Simulation summary

gaseous Ru(C6H6)(chd)⁺, doublet, cation of: (benzene)(1,3-cyclohexadiene)ruthenium | ωB97X-D3(BJ) | Hirshfeld charge on the Ru atom: 0.41 e | Hirshfeld charge on the benzene ligand: 0.38 e | Hirshfeld charge on the 1,3-cyclohexadiene ligand: 0.21 e | Hirshfeld spin population on the Ru atom: 0.65 | Hirshfeld spin population on the benzene ligand: 0.10 | Hirshfeld spin population on the 1,3-cyclohexadiene ligand: 0.25